formula  symmetry  system  theory  result
BaPdRuO6  P312  -  DFT (r2SCAN)  spin wave stiffness parameter Dsw 187 meV Å²; exchange stiffness A 1.1 pJ/m
Rb4HgBr6  #167  -  r²SCAN+rVV10  electric field gradient (EFG) Vzz at mercury nuclei -0.121 ×10²¹ V/m²; quadrupole asymmetry parameter for mercury 0.00; magnitude of e²qQ/h at the Hg site 1.13 MHz; Hg NQR frequency ν_NQR (highest line) 0.566 MHz
Yb7Ni4InGe12  P4/m  -  DFT (r2SCAN)  Re(ε) at 633 nm 3.8
LiSbF6  #148  Mo_Sb defect, in the growth environment that most promotes this defect  r²SCAN with HSE06 band edges  E_f(q = 0, EF = E_VBM) 0.01 eV